DFT results

At the r²SCAN level, B on Si's site next to interstitial H in alpha-quartz SiO2 [P3221] (charge 0, C1 symmetry, local vibrational mode: the highest of 7, mainly a stretch of O-H) shows a Δω_harm (H→D at the defect) of -1011.5 cm^-1, a harmonic frequency ratio r = ω(H)/ω(D) for deuterium substitution of the defect's hydrogen of 1.374 and a harmonic isotopic shift on replacing ¹⁶O with ¹⁸O at a site 0.97 Å from the defect's H of -12.1 cm^-1.